Calculated properties

- solid Al(C14H23N2O2)(Me)2 (C14H23N2O2 has SMILES CC(C1=NC(C(C)C)CO1)=C1[N-]C(C(C)C)CO1), molecular crystal, space group P212121, 8 formula units per primitive cell: rev-vdW-DF2 mean Al–N bond distance 1.916 Å, mean Al–C bond distance 1.984 Å, shortest intermolecular d(O···H) 2.35 Å, shortest intermolecular H···H distance 2.14 Å, shortest intermolecular C···C distance 3.33 Å